Computed values

transition-state theory on optB88-vdW//r²SCAN+rVV10 predicts that MoO2Cl2 adsorbed on a full inhibitor layer of 3-hexyne (bound by hexyne + H* → C6H11*; 2.5 per nm²), less one molecule per cell, on amorphous HfO2 with 6.7 OH per nm² (1.19 nm² cell, gas at 10 Pa) (remark: not checked against measurements; one patch of a glass that a learned potential made; with estimated vibrations) has a log10 of the equilibrium fractional coverage by the intact molecule, ignoring reactions (400 °C) of -6.4.